Q: What does r2SCAN+U give for cubic barium nickel niobium oxide (Ba2NiNbO6) (Fm-3m)?
A: The volume is 13.1 Å³/atom.

Q: What does r2SCAN+rVV10 give for PbAu2Se2 (I41/amd)?
A: The volume is 25.5 Å³/atom.

Q: What does r2SCAN+D4 give for monoclinic Mo2Te3S (Cm)?
A: The volume is 24.6 Å³/atom.

Task: estimate the DFT (PBE) result for orthorhombic scandium aluminum oxide (Sc3AlO6) (Cmc2_1).
Answer: volume 11.1 Å³/atom

Task: estimate the r2SCAN+rVV10 result for RbK4Cl5 (C2/m).
Answer: volume 31.2 Å³/atom

Q: What does HSE06 hybrid DFT give for monoclinic samarium manganese technetium oxide (Sm2MnTcO6) (P2_1/c)?
A: The volume is 12.3 Å³/atom.

Q: What does r2SCAN+rVV10 give for tetragonal silver gold bromide (AgAuBr4) (I4/mcm)?
A: The volume is 26.9 Å³/atom.

Task: estimate the r2SCAN+U result for LuCr2O7 (P1).
Answer: volume 19.5 Å³/atom

Task: estimate the r2SCAN meta-GGA result for Sc2Pt3Ga (P-3m1).
Answer: volume 16.7 Å³/atom

Q: What does DFT (PBE) give for rhombohedral lutetium chloride (LuCl3) (R-3)?
A: The volume is 34.3 Å³/atom.

Q: What does DFT (PBE) give for orthorhombic silver magnesium fluoride (Ag2MgF4) (Pbam)?
A: The volume is 14.1 Å³/atom.

Q: What does r2SCAN+U give for rhombohedral strontium chromium osmium oxide (Sr2CrOsO6) (R32)?
A: The volume is 12.0 Å³/atom.

Task: estimate the HSE06 hybrid DFT result for tetragonal cesium lithium zinc oxide (CsLiZnO2) (I-4m2).
Answer: volume 15.3 Å³/atom

Task: estimate the r2SCAN meta-GGA result for rhombohedral cesium potassium rhodium fluoride (CsK2RhF6) (R3m).
Answer: volume 18.1 Å³/atom

Task: estimate the DFT (PBE) result for tetragonal Lu2O2Te (I4/mmm).
Answer: volume 18.4 Å³/atom

Task: estimate the HSEsol result for Ba3Ge7S17 (P1).
Answer: volume 23.8 Å³/atom